{"compound": "RuAl", "space_group": "Pm-3m", "system": "randomly placed Sn atoms on Al sites, 6.1 per 100 lattice sites, or 12% of the Al sites", "method": "GGA-PBEsol", "root-mean-square displacement of atoms from their ideal lattice positions [Å]": 0.04, "largest principal strain against the perfect crystal at equal volume, in any cell, uncertain by up to 2 points [%]": 0.1}
{"compound": "Cu", "space_group": "Fm-3m", "system": "randomly placed Re atoms on Cu sites, 2.9 per 100 lattice sites", "method": "GGA-PBEsol", "root-mean-square displacement of atoms from their ideal lattice positions [Å]": 0.03, "largest principal strain against the perfect crystal at equal volume, in any cell, uncertain by up to 2 points [%]": 0.8}